DFT results

We ran GGA-PBEsol on PtS₄Zr (space group P3̄m1, No. 164) (remark: doubtful: it includes the strain energy of another functional's geometry) and found that its energy of formation is -1.01 eV per atom. We ran LDA on CuO₂Pb (space group P4/mmm, No. 123) and found that its energy of formation is -0.93 eV per atom.